Simulation summary

compound, space group, case, functional, remark, result
gas-phase dissociation W(O)Me⁻ → WMe⁻ + O, -, -, ωB97M-V//ωB97X-D3(BJ), not checked against measurements, dissociation energy at 0 K 7.75 eV
dissociative electron attachment to gas-phase SeOF yielding F⁻ and SeO, -, -, ωB97M-V//ωB97X-D3(BJ), not checked against measurements, thermodynamic threshold energy at 0 K 0.08 eV
NiCp2 adsorbed on Ni/Si-terminated NiSi(111) precovered with 2.6 Si per nm², -, supercell area of 1.54 nm², RPBE//rev-vdW-DF2, the same calculation in rev-vdW-DF2 missed its lab check on clean surfaces, "E_ad (negative = bound) -0.44 eV; E_ads − E_ads(clean surface), positive if weaker 0.23 eV"
amorphous InGaZnO4 surface with OH at an areal density of 6.9 nm⁻², -, "C atom (in C2H6Al; bonded to 3 H and Al; one of 2 alike) of reacted AlMe3 (split into C2H6Al (on O) and CH3 (on Ga)), areal coverage of 0.86 per square nanometer", PBEsol ΔSCF on r2SCAN+rVV10 geometries, "not checked against measurements; one small patch, and a learned potential made the glass; the surface is metastable, as it has a lower form; other products may be lower", shift in C 1s binding energy from that of C bonded to 3 H and Al in gaseous trimethylaluminum (TMA) -1.30 eV
Ta2N (ditantalum nitride), P-31m, Au in an interstitial position (Au_i), DFT (r2SCAN), not checked against measurements, E_sol(Au) vs. bulk Au 7.32 eV
an N vacancy near the interface of Si2N2O on Si(001), -, "3.2 Å into the amorphous Si2N2O from interface 2, at a site bonded to 3 Si", DFT (r2SCAN), one site in one model; a metastable level in HSE06; the same calculation in HSE06 missed its lab check, "ε(0/-1) − E_VBM, Si 0.61 eV"
perovskite SrTiO3 with 1 Sr replaced by La and 1 Ti by Al in a supercell of 4 formula units, -, "lowest arrangement found, (111) film at +2% biaxial strain, space group P1, pseudocubic axes a ≤ b ≤ c, single domain at 0 K and fixed strain", DFT (LDA), "the same calculation in r2SCAN+rVV10 missed its lab check; functionals disagree on how polar it is; for one orientation of the dopants; the cell is polar, so this may be a frozen ferroelectric's response; omits the quantum motion that keeps real SrTiO3 non-polar", average static dielectric constant 162; out-of-plane static dielectric constant 122; ε_a(0) 154; total (electronic + ionic) dielectric constant along b 258; static k value in the c direction 74.8
Al at the Σ11 (113)[1-10] symmetric tilt grain boundary in bcc Mo, -, 1.01 solute atoms per nm², RPBE, the same calculation in r2SCAN missed its lab check, "E_seg at the most stable site (reference: most stable site in bulk Mo, negative = bound) -0.38 eV"